Q: What does DFT (r2SCAN) give for tetragonal NbO3Sr [P4/mbm, no. 127]?
A: The number of electrons in occupied 4d states per Nb atom is 3.0, the occupied Nb 4d band center relative to the Fermi level is -5.54 eV, the number of electrons in occupied 2p states per O atom is 5.0 and the occupied O 2p band center relative to the Fermi level is -6.13 eV.